Calculated properties

Within PET-MAD-S 1.6 (machine-learned potential), ZrNb<sub>4</sub>C<sub>2</sub>N<sub>3</sub> (R-3m) is found to have a ΔE<sub>f</sub> of -1.0 eV per atom.
Within RPBE, ordered In<sub>0.375</sub>Ga<sub>0.625</sub>N (P3m1) (remark: doubtful: it includes the strain energy of another functional's geometry) is found to have a ΔE<sub>f</sub> of 0.0 eV per atom.
Within DFT-PBEsol, B4N3P (P3m1) is found to have a bulk modulus K of 260 GPa.
Ba<sub>2</sub>Mn<sub>2</sub>As<sub>2</sub>O (P6<sub>3</sub>/mmc) was studied in DFT-PBEsol (remark: not the ground state), where its single-crystal elastic constant C13 equals 29.86 GPa, its single-crystal elastic constant C33 equals 82.79 GPa, its single-crystal elastic constant C44 equals 40.51 GPa, its maximum spin magnetic moment on a single atom equals 3.557 μB, its Hill-averaged Poisson ratio equals 0.257 and its longitudinal acoustic velocity (polycrystalline average) equals 4.141 km/s.